DFT results

Li2MnCl4 in No. 121 was studied in MACE-MPA-0 (machine-learned potential), where its minimum optical phonon frequency ω_min at the Γ point (imaginary modes negative) equals 75.81 cm^-1.

Al3NP2 in P3m1 was studied in PET-OMat-S (machine-learned potential), where its bulk modulus equals 95 GPa.

Within rMS-RPBEl, Ir3Cu in I4/mmm is found to have a volume per atom of 13.5 A^3/atom.

Within SevenNet-0 (machine-learned potential), ordered Sn2.5Si0.5Pb2 in No. 8 is found to have a heat of formation of 0.20 eV per atom.

Within r2SCAN meta-GGA, ZrCoGa5 in No. 123 (lattice parameters set to LuCoGa5 values) is found to have an average DOS within approximately ±0.2 eV of the Fermi level of 0.356 states/eV per atom.

Within DFT-LDA, Nb4Se3S5 in Cm (Cm order with 58% unlike pairs) (remark: doubtful: it includes the strain energy of another functional's geometry) is found to have a heat of formation of -1.03 eV per atom.

Fr2CuCl5 in No. 123 (-1.5% isotropic strain within the (001) plane) was studied in HSE06 hybrid DFT (remark: doubtful: the k-mesh, or the interpolation on it, may be too coarse), where its magnetization M equals 0.06 μ_B/atom.

Within MS2, SrPtGa2Pb in No. 107 (at 10 GPa) is found to have a calculated band gap of 0.00 eV.

Cu6InSn in No. 187 was studied in SevenNet-l3i5 (machine-learned potential), where its heat of formation equals 0.00 eV per atom.

Within HISS, BaPdBi2 in No. 63 is found to have a minimum optical phonon frequency ω_min at the Γ point (imaginary modes negative) of 21.38 cm^-1.

BaYCo2O5 in No. 123 (ferromagnetically ordered) was studied in PBEsol+SOC, where its magnetization M equals 0.47 μ_B/atom.

Ca2NiAu3Ga4 in No. 115 (+3.6% isotropic strain within the (100) plane) was studied in DFT-LDA (remark: doubtful), where its average DOS within approximately ±0.2 eV of the Fermi level equals 0.500 states/eV per atom.

C18H10F6 in No. 2 (at 2 GPa) was studied in HSE06+D3, where its calculated band gap equals 1.92 eV.

Within HSE06 hybrid DFT, CsRbAg2Br6 in P4/mmm (P4/mmm order with 67% unlike pairs) is found to have a calculated band gap of 0.00 eV.

LaIrCoO6 in No. 149 (at 4 GPa) was studied in HSE06 hybrid DFT, where its magnetization M equals 0.33 μ_B/atom.

ordered Na0.5Li0.5Sn2Cl5 in No. 97 was studied in r2SCAN meta-GGA, where its lattice constant a equals 7.892 Å, its lattice parameter c equals 13.52 Å, its density ρ equals 3.388 g/cm³, its mean nearest-neighbour distance equals 2.668 Å, its min. Li–1NN distance equals 3.048 Å and its longest Li bond length in the first coordination shell equals 3.048 Å.